{"compound": "disilicon dinitride oxide", "space_group": "Cmc2_1, No. 36", "system": "substitutional sulfur on the nitrogen site (S_N)", "method": "r²SCAN with HSE06 band edges", "remark": "this method missed its lab check", "max. stable charge state q [e]": 1, "lower limit of the stable charge states [e]": -3}
{"compound": "the reaction CHNH* → CNH* + H* on Cu(111)", "method": "rev-vdW-DF2", "remark": "this method missed its lab check", "activation energy from the adsorbed reactant [eV]": 0.95}
{"compound": "clean Ru(0001)", "system": "surface Ru atom (bonded to H and 9 Ru, and to Si of the adsorbate; 0.1 Å above the adsorbate-free surface's top heavy atom; one of 3 alike) beside the adsorbed product of the step SiH3* → SiH2* + H* (earlier: SiH4 dissociates at its bond to H), coverage 0.99 per nm²", "method": "r²SCAN ΔSCF on r²SCAN+rVV10 geometries", "remark": "its lab check passed, but had no case like this; the product may have lower forms", "Ru 3d5/2 binding energy (referenced to the Fermi level, calibrated to one measured line) [eV]": 279.66, "ΔEB(Ru 3d5/2) relative to the substrate line [eV]": -0.34, "Ru 3d5/2 initial-state shift vs. the substrate line [eV]": -0.36, "final-state component of the Ru 3d5/2 CLS (referenced to the substrate line) [eV]": 0.02}
{"compound": "zinc telluride", "space_group": "F-43m, No. 216", "system": "interstitial sodium at a coherent (111) twin boundary, a rotation twin, charge +1", "method": "HSE06 on r²SCAN geometries", "remark": "not checked against measurements", "minimum segregation energy over sites in the planar fault, for the side of the polar fault on which the defect has the lower energy, negative if bound to the fault [eV]": -0.189}
{"compound": "SiH(NMe2)3 adsorbed on Si0.5Ge0.5(100)-(2×1), with one H on each dimer atom", "system": "coverage 0.82 per nm², intact", "method": "ωB97M-V//r²SCAN+rVV10", "remark": "not checked against measurements; one random arrangement of the alloy", "E_slab+ads − E_slab − E_ads,free [eV]": -0.73}
{"compound": "β-trisilicon tetranitride", "system": "substitutional aluminum on the silicon site (Al_Si), charge 0, spin 1/2, about Cs symmetry, nucleus: Si with 4 N at 1.72 to 1.74 Å, 4.31 Å from the atom with the most spin, mean of 2 alike", "method": "HSE06", "Voronoi spin population of the atom [electrons]": 0.000}
{"compound": "single Sr atom on S-deficient freestanding monolayer 1H-MoS2, one S atom removed from the top surface", "method": "rev-vdW-DF2 on r²SCAN+rVV10 geometries", "remark": "the same calculation in r2SCAN+rVV10 missed its lab check; an electronic state is unsure", "transition-state energy for penetration relative to the free atom [eV]": 5.06, "relative energy of the pass-through transition state (zero: adatom on pristine sheet) [eV]": 6.25}
{"compound": "atomic Cl adsorbed on Mo/Si-terminated tetragonal MoSi2(110)", "method": "rev-vdW-DF2", "nearest-neighbour Cl_ads–Mo_surf distance [Å]": 2.38}
{"compound": "bare, unpassivated (110) NiAl", "system": "surface Al atom (bonded to 6 Ni and 2 Al, and to F of the adsorbate; 0.2 Å above the adsorbate-free surface's top heavy atom) beside reacted CF3 (split into CF2 (on Ni) and F (on Al)), coverage 1.08 per nm²", "method": "r²SCAN on r²SCAN+rVV10 geometries", "remark": "other products may be lower", "Al Bader charge (ground state) [e]": 1.92, "Bader charge on core-ionised Al, counting the hole's positive charge [e]": 0.74}
{"compound": "Al2Ti", "space_group": "Cmmm", "system": "(010) top surface, current along [100], single crystal with fully diffuse surfaces, with the a axis shorter than b", "method": "r²SCAN + a Boltzmann size-effect model", "remark": "not checked against measurements; its bulk resistivity comes from a calculation that missed its lab check", "electrical resistivity as a 5 nm thin film at 295 K [μΩ-cm]": 28.6, "electrical resistivity as a 10 nm thin film at 295 K [μΩ-cm]": 20.7, "electrical resistivity as a 20 nm thin film at 295 K [μΩ-cm]": 16.3}
{"compound": "diamond cubic Si", "space_group": "Fd-3m", "system": "W migration by the interstitial mechanism, path: the lowest for long-range travel, charge 0", "method": "HSE06", "remark": "a change of spin could lower the barrier", "migration barrier Em [eV]": 2.26}
{"compound": "clean Co(0001)", "system": "ordered monolayer of the phosphonic acid C11H25O3P (R-PO(OH)2 → RPO3H* + ½ H2, R = undecyl), 3.17 molecules per nm², 1 per cell", "method": "optB88-vdW on rev-vdW-DF2 geometries", "remark": "not checked against measurements", "per-molecule reaction energy ΔEr (from the uncoated surface and gaseous reactant, ΔEr < 0 favorable) [eV]": -2.95}
{"compound": "a free-standing (001) film of 6 cation layers cut from antipolar orthorhombic (Pbca) Hf0.5Zr0.5O2", "system": "indexed on a 10.0 × 5.2 × 5.1 Å cell, Hf and Zr in alternate planes, with 5 H2O taken up on each face per 53 Å² cell", "method": "r²SCAN on r²SCAN+rVV10 geometries", "remark": "not checked against measurements; some molecules are loosely bound and turn easily; sensitive to the arrangement of H", "unsigned vacuum potential jump ΔV_vac between opposite faces [eV]": 0.01}
{"compound": "solution equilibrium [Hf(OH)6]^2- + C6H6O2 <=> [Hf(C6H4O2)(OH)4]^2- + 2 H2O with water as the solvent", "system": "ligand, in any protonation state: catecholate", "method": "r²SCAN-D4/SMD//B3LYP-D4 with no outer waters", "remark": "not checked against measurements, and ωB97M-V/SMD's mean absolute error on binding constants is 8.1 log units", "log K at 25 °C": 12.3}
{"compound": "wurtzite Ga0.75Sc0.25N with B on 12.5% of the cation sites", "system": "stress-free, one quasi-random Ga30Sc12B6N48 cell", "method": "PBEsol", "remark": "not checked against measurements", "a-axis lattice constant [Å]": 3.232, "lattice parameter c [Å]": 5.018}
{"compound": "free-standing α-Ga2O3(10-10) slab (corundum, R-3c) with 6 cation layers", "system": "indexed on a 5.0 × 5.0 × 13.4 Å cell, bare", "method": "one-shot HSE06 on r²SCAN+rVV10 orbitals and geometries", "remark": "this method missed its lab check; the k-mesh can miss a band edge", "ionisation energy I from bulk Ev (mean of top and bottom faces) [eV]": 8.72}